Within PBE, F6 Ti1 V1 (space group P-31c) is found to have a volume of 13.2 Å³/atom.